Relaxed structures from a DFT study of the gas-phase protolysis GeH4 + (CH3)2NNH2 → GeH3NHN(CH3)2 + H2

They can include metastable forms and fragments. Learned potentials proposed many of the starting structures.

A free molecule (2 C, 1 Ge, 10 H and 2 N atoms, singlet), relaxed in ωB97X-D3(BJ):
15
pbc="F F F"
C -1.033 0.801 -1.358
H -2.06 0.828 -0.936
H -1.082 0.374 -2.372
H -0.654 1.83 -1.42
N -0.126 0.008 -0.541
C -0.551 -1.379 -0.446
H 0.183 -1.953 0.139
H -1.546 -1.478 0.042
H -0.614 -1.82 -1.453
N 0.009 0.604 0.739
H -0.763 0.366 1.361
Ge 1.714 0.47 1.417
H 1.645 0.962 2.873
H 2.252 -0.978 1.384
H 2.626 1.365 0.569
